Simulation summary

Formula  Space group  Method  Result
ScInSi2Te6  R3  r²SCAN+rVV10  energy of formation -0.54 eV per atom
orthorhombic AuLi$_{3}$S$_{2}$  Ibam  r²SCAN with spin-orbit coupling  spin splitting at the valence edge in r2SCAN 0.000 meV; Rashba coefficient of the valence edge in r2SCAN 0.00 eV Å; spin splitting at the conduction edge in r2SCAN 0.000 meV; Rashba coefficient of the conduction edge in r2SCAN 0.00 eV Å; valley splitting of the valence edge in r2SCAN 0.000 meV